Calculated properties

Task: estimate the r²SCAN with HSE06 band edges result for a Br_{S} center in Al2BiS4 (#126) (in the growth environment that most promotes this defect).
Answer: charge-state +1 formation energy (EF at the VB maximum) -0.96 eV, charge-state 0 formation energy (EF at the VB maximum) 1.34 eV and charge-state -1 formation energy (EF at the VB maximum) 4.14 eV

Q: What does r2SCAN give for the Ni2CuAgF8(110) surface (#65) (2 F termination above 2 Ni and, on the other side, 2 F termination above AgCu)?
A: The average surface energy is 0.60 J m-2 and the mean surface stress (fxx + fyy)/2 (tension positive) is 1.2 N/m.

Q: What does r2SCAN give for the BeZnSe2(30-1) surface (#8) (Zn2Be2Se3 termination above Se and, on the other side, Se termination above Zn2Be2Se3)?
A: The average surface energy is 0.49 J m-2, the unoccupied surface-state depth (Ec − Ess) is 0.29 eV and the mean surface stress (fxx + fyy)/2 (tension positive) is 0.4 N/m.

Task: estimate the r²SCAN+rVV10 result for PtGe2Te2S2 (#12).
Answer: E_exfol 22.0 meV/Å², E_exfol/atom 67 meV per atom and depth of the monolayer valence band maximum below the vacuum level 6.08 eV